Simulation summary

We ran HSE06 with spin-orbit coupling on Ba10CuB5N12 [C2/m] and found that its narrowing of HSE06's band gap by spin-orbit coupling is 0.01 eV.

When tetragonal Hg2TlI [I4/mmm] is calculated with HSE06 with spin-orbit coupling, the narrowing of HSE06's band gap by spin-orbit coupling is 0.00 eV.

When orthorhombic InAl7Sb8 [Pmn21] is calculated with HSE06 with spin-orbit coupling, the narrowing of HSE06's band gap by spin-orbit coupling is 0.11 eV.